* C2Si3 in Cm: AM05 (remark: doubtful: it includes the strain energy of another functional's geometry) formation energy per atom 0.44 eV per atom
* Ge3Si3N8 in R3, O incorporated on the N sublattice (O_N) (next to 3 Si), 1/16 substitution: PBE computed widest band gap in the vicinity of the Fermi level 2.442 eV, computed energy separation between the highest filled and lowest empty states 0.000 eV
* Pt2LiAg3H4 in C2: LDA formation energy per atom -0.15 eV per atom
* gallium(III) phosphide in I-4m2, with +1.2% equibiaxial strain applied parallel to (001): PBE a-axis lattice constant 3.938 Å, lattice parameter c 5.451 Å
* GeSi2N4 in P2_1/m: HSE03 computed electronic band gap 5.10 eV
* SnZnTe2 in R3m, Hg substituting for Zn, 1 in 7: HSE06@PBE computed widest band gap in the vicinity of the Fermi level 0.595 eV, computed energy separation between the highest filled and lowest empty states 0.595 eV
* tantala in Cmmm, N incorporated on the O sublattice (N_O) (site 3 of 3), x_N = 10%: PBE a-axis lattice constant 3.858 Å, lattice parameter b 13.30 Å, lattice parameter c 3.902 Å, mean dopant–neighbour distance over the 2 closest atoms 1.949 Å, volume change per atom 1.129 %
* hexagonal-diamond germanium(0001), 10.1 Å layer with hydrogen surface passivation: PBEsol computed direct band gap 0.147 eV
* Li5TlIn(11-20) in R3m, d_slab = 6.8 Å: r²SCAN E_vac − EF 3.72 eV
* B2 NiMn(110), d_slab = 4.1 Å: r²SCAN magnetization M 2.36 Bohr magnetons per atom
* cubic boron arsenide(110) in F-43m, d_slab = 10.2 Å: r²SCAN electron affinity (EA) 4.70 eV
* Ge3C(11-20) in P-6m2, d_slab = 5.5 Å: revPBE (remark: doubtful) DOS within ~0.2 eV of EF 0.214 states/eV per atom